First-principles data

Sc3Ge2N3O4 (I-4m2), on the lattice of Sc3Si2N3O4 by PBEsol => average electron effective mass 0.72 m0
stishovite (silica) (P4$_2$/mnm, No. 136), at p = 8 GPa by PBEsol+D3(BJ) => average electron effective mass 0.45 m0; vs lab value: SiO2 (amorphous): electron mass = 0.5 m_e (film, tunnelling effective mass, thermally grown thin oxide, Fowler-Nordheim tunnelling)